* LaNbO$_{3}$(TeO$_{3}$) [P$\bar{1}$]: DFT-HSE06 calculated minimum direct band gap 4.98 eV, calculated band gap in the presence of spin-orbit coupling 4.91 eV, crystal density 5.79 g/cm^3, ΔE vs. competing phases -8 meV/atom
* SrGeF$_{6}$ [R$\bar{3}$]: DFT-HSE06 calculated energy gap 8.87 eV
* CaRh2O4 [Pnma], temperature: 300, grain: 20: DFT-PBEsol PBEsol phonon thermal conductivity in the c direction at 300 K from the Boltzmann transport equation 7.07 W/(m·K)
* ilmenite-type ZnSnO$_{3}$: r²SCAN+U E$_{form}$ -1.81 eV per atom